Compound; Space group; Case; Method; Remark; Result; experimental value
ordered W₀.₅Mo₀.₅ (001); Pmmm, #47; film thickness 6.7 Å; PW91; -; work function 4.77 eV; -
Al4AsSb3; Cm; (010) surface, 6.4 Å film; HSE03; doubtful: the step to a band edge, which was taken from another method's bands, may not hold here; E_vac − E_VBM 5.30 eV; -
FeCo₃ intermetallic; -; (001) surface slab, ~8 Å slab cut parallel to {111} of the cubic parent structure, with Al occupying the outermost Fe sites; GGA-PBE; -; magnetization M 1.02 μB per atom; -
ordered AlAs₀.₅P₀.₂₅Sb₀.₂₅; Pm, #6; -; GGA-PBE; -; volume per atom 24.4 Å³ per atom; -
WPdSi; Pnma; (001) surface, 3.7 Å film; GGA-PBE; -; γ_surf 1.69 J/m²; -
Sb2Se3; Pnma; -; BLYP+D3; -; formation energy -0.28 eV atom⁻¹; formation enthalpy = -30.5 kcal/mol (298 K, high-temperature calorimetry)
ordered Cd₀.₅Hg₀.₅S₀.₅Se₀.₅; R3m, #160; Sb(Hg) center, 1 in every 7, with -1.5% equibiaxial strain parallel to (0001) in the ordered crystal's frame; GGA-PBEsol; -; substitution energy 1.47 eV; -
BaPb intermetallic; Cmcm, #63; (100) facet, film thickness 10.6 Å; GGA-PBEsol; -; work function 2.80 eV; -
wurtzite AlN; P63mc; (10-10) surface, 16.1 Å film; PBE+D3; -; computed E_gap 2.89 eV; bulk AlN (wurtzite, P63mc): band gap = 6.2 eV (298 K)
TiGeO4; Cmmm; (100) surface, 9.6 Å film; r²SCAN; doubtful: it includes the strain energy of another functional's geometry; γ_surf 0.90 J/m²; -
Al3InSe4; P1; -; rVV10; -; largest normal-mode wavenumber at the simulation cell's Brillouin-zone center 404.2 1/cm; -
stishovite (silica); -; (110) facet, film thickness 9.0 Å; PBE+D3; doubtful: it includes the strain energy of another functional's geometry; γ_surf 1.73 J/m²; SiO2 (amorphous): mean surface energy = 0.259 J/m² (296 K, surface in air, HF solution calorimetry)
CoAgSi4; R-3m; neutral Ag interstitial, 24-atom cell; GGA-PBE; -; DOS near E_F (about ±0.4 eV) 0.283 states/eV per atom; -
ZnPTe3; C2/m; sheet, 1 layer; PET-OMat-S+D3(BJ) (machine-learned potential); -; cleavage energy 0.33 J/m²; -
Na4Cl3Br; Immm; Se substituting for Cl (site 1 of 2), under -0.75% of biaxial strain in the (100) plane, 8.33% Se; GGA-PBEsol; doubtful; "net spin magnetization integrated over the cell 1 μ_B; highest spin moment of any atom 0.761 μ_B"; -
Au₂Cu intermetallic; P3̄m1, #164; In(Au) center, 1 out of 18; AM05; doubtful: it includes the strain energy of another functional's geometry; substitution energy -0.28 eV; -
ordered In₀.₅Ga₀.₅Se; Cm, #8; 2D sheet, thickness of 2 layers; HSE06@PBE; doubtful; E_vac − E_VBM 5.89 eV; -
RuAuGe2; Pmn21; (100) surface, 3.7 Å film; GGA-PBEsol; -; γ_surf 1.16 J/m²; -
C1 N1 V2; P4/mmm, #123; B(C) center, 1 out of 8; PET-MAD-S 1.6 (machine-learned potential); -; substitution energy 0.03 eV; -
Li₄MgHg₂Ge (lithium magnesium mercury germanide); R3m, #160; Li(Hg)⁰ center (14-fold site), 32-atom supercell; GGA-PBE; -; DOS near E_F (about ±0.4 eV) 0.261 states/eV per atom; -
Co2NiSi6; P-3m1; Fe substituting for Co, 25% Fe; SCAN; -; DOS near E_F (about ±0.4 eV) 0.302 states/eV per atom; -
Co; Fm-3m; (001) surface, 8.7 Å film; EAM (force field); -; γ_surf 2.42 J/m²; Co (Fm-3m): mean surface energy = 1.95 J/m² (solid-vapour, near melting point)
ordered In₀.₅Ga₀.₂₅Al₀.₂₅As; Pmm2, #25; -; MACE-MPA-0 (machine-learned potential); -; volume per atom 26.6 Å³ per atom; -
beta-indium monoselenide; P6₃/mmc, #194; 2D sheet, layer count 1; PBE+D3(BJ); -; directionally averaged hole effective mass (harmonic mean) 3.607 m_e; -
In2Al5GaAs8; Imm2; -; vdW-DF-C09; -; conduction-band effective mass 0.10 m_e; -
GaAlPSb; R3m; neutral Ga-on-Al antisite, 28-atom cell; GGA-PBE; -; computed energy separation between the highest filled and lowest empty states 0.128 eV; -
ordered Ga₀.₅Al₀.₅As₀.₅P₀.₅ (010); Cm, #8; film thickness 5.9 Å; HSE06@PBE; -; computed direct band gap 1.116 eV; -
AsPTe3; C2/m; -; PBE+D3(BJ); doubtful: the gap is so narrow that the bands may be inverted; directionally averaged hole effective mass (harmonic mean) 0.125 m_e; -
Nb₃B₂ (niobium boride); P4/mbm, #127; W(Nb) center (6-fold site), 1 out of 18; GGA-PBEsol; -; substitution energy 0.48 eV; -
In3Sb2P; I-4m2; -; PET-OMat-S (machine-learned potential); -; "G_H 22.22 GPa; Young's modulus E in the Hill approximation 56.78 GPa; C11 78.68 GPa; C12 17.75 GPa; C13 31.96 GPa; C33 61.86 GPa"; -
beta-germanium nitride; P6₃/m, #176; Al(Ge) center, 1 out of 12; PET-OMat-S (machine-learned potential); -; substitution energy -1.60 eV; -
LaCe₂Ir₉ intermetallic; R3m, #160; -; PET-OMat-S (machine-learned potential); -; bulk modulus K 193 GPa; -